Calculated properties

| crystal | space group | case | functional | result |
|---|---|---|---|---|
| 1T-TaSe2 | P-3m1 | - | r2SCAN+rVV10 | N(E) within ~0.2 eV of EF 0.521 states/eV per atom; ⟨vF⟩ 5.190 10⁵ m/s; G_VRH 29.30 GPa; VRH Young's modulus 71.37 GPa; C11 145.2 GPa; C12 28.27 GPa |
| ZrSnSe₂Te₂ | P2/m | - | LDA (VWN) | N(E) within ~0.2 eV of EF 0.460 states/eV per atom |
| VPd₆Au₂ | C2/m | +1.5% [001]/[010] shear strain | HSE | N(E) within ~0.2 eV of EF 0.376 states/eV per atom; spin polarization near EF 20.41 %; max. atomic spin moment ms 2.044 μB |
| Fe₅Ni₃ | I4/mmm | - | GGA-PBEsol | N(E) within ~0.2 eV of EF 1.175 states/eV per atom; spin polarization near EF -70.50 %; max. atomic spin moment ms 2.691 μB |
| Ti₃TaTl₂C₂ | P3m1 | - | optB86b-vdW | N(E) within ~0.2 eV of EF 0.388 states/eV per atom |
| In₂ZnN | Cmcm | - | BEEF-vdW | N(E) within ~0.2 eV of EF 0.220 states/eV per atom |
| NiAgCu₂In₂ | P3m1 | - | DFT-LDA | N(E) within ~0.2 eV of EF 0.303 states/eV per atom |
| YGe₂ | I4₁/amd | (001)-plane biaxial strain: +2%, cell clamped out of plane | r²SCAN | N(E) within ~0.2 eV of EF 0.329 states/eV per atom; E(ε) − E(0) 9.554 meV per atom; half-trace of the in-plane stress tensor (compression negative) 3.348 GPa |